Simulation summary

Task: estimate the LDA result for monoclinic Ta₂NbSe₂Te₄ (Cm, monoclinic).
Answer: DOS near EF (about ±0.2 eV) 0.351 states/eV per atom

As measured, unstrained CrSb (hexagonal, P63/mmc) has an ordered moment of 2.7 μB (for Cr, neutron diffraction).
Task: estimate the WC result for NiAs-type CrSb (P6₃/mmc, hexagonal) (+2% [11-20] uniaxial strain, lateral dimensions fixed).
Answer: DOS near EF (about ±0.2 eV) 0.573 states/eV per atom, average electron speed at the Fermi level 4.539 10⁵ m/s, spin polarisation near the Fermi level 33.82 % and largest on-site spin moment 2.875 μ_B

Task: estimate the LDA result for tetragonal Co₂PtNi (P4/mmm, tetragonal).
Answer: DOS near EF (about ±0.2 eV) 1.077 states/eV per atom, average electron speed at the Fermi level 3.311 10⁵ m/s, spin polarisation near the Fermi level -63.70 % and largest on-site spin moment 1.802 μ_B

Experimentally, Rh (Fm-3m) has a shear modulus of 153 GPa, a Young's modulus of 378.54 GPa, a C11 of 413 GPa (single crystal) and a C12 of 194 GPa (fcc, 300 K).
Q: What does LDA give for fcc Rh?
A: The DOS near EF (about ±0.2 eV) is 1.236 states/eV per atom, the average electron speed at the Fermi level is 6.351 10⁵ m/s, the arithmetic mean of the Voigt and Reuss shear moduli is 184.2 GPa, the VRH Young's modulus is 464.4 GPa, the elastic stiffness constant C11 is 502.4 GPa and the elastic stiffness constant C12 is 234.1 GPa.